At the r²SCAN level, the (001) surface of HfZr4Ge3 in I4/mcm shows a surface energy of 1.74 J/m2.
According to r²SCAN, the (100) surface of SrCu2O2 in I41/amd (another cut) (remark: may be polar) has a surface energy of 0.96 J/m2.
At the r²SCAN+rVV10 level, K2ZrGe2O7 in C2/c, no. 15 shows a shear modulus of 44 GPa and a Young's modulus of 109 GPa.
According to r²SCAN, BiSbO3 in Pna21, no. 33 has an energy of formation of -1.36 eV/atom.
At the the study of adsorption in HSE06+D4 (starting from r²SCAN+rVV10's structures) level, the (100) surface of ZrGe8Si3Se24 in C2 shows an adsorption energy of CO by HSE06+D4 of -0.21 eV.
According to r²SCAN, a neutral selenium-site vacancy (VSe) in TlSmSe2 in R-3m, no. 166 (Se-rich) has a defect formation energy of 4.26 eV.
According to r²SCAN, Gd3NTe3 in Pnma, no. 62 has a volume of 28.5 Å³/atom.
According to r²SCAN+rVV10, CsSn2Br5 in I4/mcm, no. 140 has a shear modulus of 9 GPa and a Young's modulus of 23 GPa.
At the HSE06 level, GdSn2NbV8O28 in P-1, no. 2 shows a calculated band gap of 3.86 eV.
At the r²SCAN level, Ba2Ti3NbAs4O2 in Cmmm, no. 65 shows a volume of 20.5 Å³/atom.
At the r²SCAN level, the HfZr3O(100) surface in Pm-3m, no. 221 shows an adsorption energy of H by r2SCAN of -0.95 eV.
According to r²SCAN+rVV10, the KThCuPo3(011) surface in Cmcm, no. 63 has a surface energy of 0.42 J/m2.
According to r²SCAN+rVV10, Cs6AgI5 in P-3m1, no. 164 has a net moment of 0.00 μB/atom.
At the the study of a defect (r²SCAN, against HSE06's band edges) level, interstitial H in Cu2ZnSiSe4 in Pna21 shows a defect's formation energy in mid-gap, under the growth that favours it of 1.75 eV.
According to r²SCAN, ZnHfN2 in Pm, no. 6 has an energy of formation of -1.13 eV/atom.
According to r²SCAN+rVV10, Pd3Pb3Bi4 in R-3, no. 148 has a volume of 26.5 Å³/atom.